Simulation summary

Ni2Al3 in P-3m1, Cl at a vacancy trap on the Al sublattice, the lowest of the inequivalent Al sites, Cl next to 3 Al and 1 Ni, host Ni displaced off the lattice sites by r2SCAN+rVV10 on rescaled r2SCAN geometries (remark: not checked against measurements; the lowest interstitial has a host atom off its site, which may take a high barrier to reach; in the undisturbed crystal it would dissolve less, bind to vacancies much more strongly and perhaps move faster; includes the vacancy's move to another kind of site) => vacancy trapping energy of interstitial chlorine neglecting zero-point energy (positive when trapping is favorable) 2.58 eV, zero-point-corrected vacancy binding energy E_bind of interstitial Cl (ZPE from r2SCAN, positive when binding is favorable) 2.58 eV
zirconium disilicide in Cmcm, Cl at a vacancy trap on the Si sublattice, the lowest of the inequivalent Si sites, Cl next to 10 Si and 4 Zr by DFT-r2SCAN (remark: not checked against measurements; includes the vacancy's move to another kind of site) => vacancy trapping energy of interstitial chlorine neglecting zero-point energy (positive when trapping is favorable) 3.61 eV, Eb of interstitial Cl to the vacancy (with ZPE, Eb > 0 for attraction) 3.62 eV